First-principles data

Task: estimate the PBEsol result for Z-phase NbCrN (+2% uniaxial strain along [001]).
Answer: density of states within about 0.2 eV of the Fermi level 0.362 states/eV per atom, energy relative to the unstrained cell 6.210 meV/atom and uniaxial stress, positive in tension 8.981 GPa

Task: estimate the r2SCAN result for CaScLi2Ga2 (P-3m1) (+1.5% biaxial strain in the (0001) plane).
Answer: density of states within about 0.2 eV of the Fermi level 0.567 states/eV per atom, energy relative to the unstrained cell 3.597 meV/atom and mean in-plane stress, positive in tension 1.658 GPa

Q: What does r2SCAN give for LaAuGa₃ (I4mm)?
A: The density of states within about 0.2 eV of the Fermi level is 0.265 states/eV per atom, the Drude plasma energy (mean over directions) is 4.248 eV, the Drude plasma energy (in the basal plane) is 4.352 eV, the Drude plasma energy (along c) is 4.031 eV, the resistivity times mean free path, ρλ (mean over directions) is 21.42 10⁻¹⁶ Ω m² and the resistivity times mean free path, ρλ (in the basal plane) is 20.37 10⁻¹⁶ Ω m².

Task: estimate the HSE06 result for CaRu₂SiP (I4mm).
Answer: density of states within about 0.2 eV of the Fermi level 0.401 states/eV per atom

Q: What does HSE06 give for MoZn₂Ga (P4/mmm)?
A: The density of states within about 0.2 eV of the Fermi level is 0.436 states/eV per atom, the mean Fermi velocity is 4.734 10⁵ m/s, the shear modulus (Hill average) is 67.62 GPa, the Young's modulus (Hill average) is 176.0 GPa, the elastic constant C11 is 200.4 GPa and the elastic constant C12 is 128.9 GPa.

Task: estimate the LAK result for ZrGa₂ (Cmcm).
Answer: density of states within about 0.2 eV of the Fermi level 0.514 states/eV per atom

Task: estimate the HSE06 result for VSi2 (Fddd) (-0.5% biaxial strain in the (100) plane).
Answer: density of states within about 0.2 eV of the Fermi level 0.259 states/eV per atom, energy relative to the unstrained cell 0.918 meV/atom and mean in-plane stress, positive in tension -2.362 GPa

Task: estimate the r²SCAN+SOC result for HfRhPt (Imm2) (on the lattice of TaRhPt).
Answer: density of states within about 0.2 eV of the Fermi level 0.753 states/eV per atom and mean Fermi velocity 3.479 10⁵ m/s

Task: estimate the OFR2 result for NbRhCu (I4mm).
Answer: density of states within about 0.2 eV of the Fermi level 0.886 states/eV per atom and mean Fermi velocity 2.311 10⁵ m/s

Q: What does HSE06 give for ScZrRhCu (F4̄3m)?
A: The density of states within about 0.2 eV of the Fermi level is 0.570 states/eV per atom and the mean Fermi velocity is 4.905 10⁵ m/s.

Task: estimate the r2SCAN result for BaLaCuO4 (I4mm) (+3% biaxial strain in the (001) plane).
Answer: density of states within about 0.2 eV of the Fermi level 0.226 states/eV per atom, energy relative to the unstrained cell 12.17 meV/atom and mean in-plane stress, positive in tension 4.711 GPa

Task: estimate the LDA (VWN) result for YSn₂N₃ (I4/mmm).
Answer: density of states within about 0.2 eV of the Fermi level 0.300 states/eV per atom

Q: What does PBEsol give for ZrAgAl (P6̄m2) (+1.5% uniaxial strain along [0001], other dimensions held)?
A: The density of states within about 0.2 eV of the Fermi level is 0.685 states/eV per atom, the mean Fermi velocity is 3.638 10⁵ m/s, the energy relative to the unstrained cell is 1.395 meV/atom and the uniaxial stress, positive in tension is 2.007 GPa.

Q: What does rVV10 give for Ta₂VFeCo₂ (C2/m)?
A: The density of states within about 0.2 eV of the Fermi level is 1.152 states/eV per atom.

Q: What does PBEsol give for Nb2RuNi (P4/mmm)?
A: The density of states within about 0.2 eV of the Fermi level is 0.864 states/eV per atom, the mean Fermi velocity is 5.030 10⁵ m/s, the shear modulus (Hill average) is 68.79 GPa, the Young's modulus (Hill average) is 187.7 GPa, the elastic constant C11 is 267.1 GPa and the elastic constant C12 is 207.2 GPa.

Task: estimate the WC result for HfNi₂Si₂ (I4/mmm) (at 10 GPa).
Answer: density of states within about 0.2 eV of the Fermi level 0.529 states/eV per atom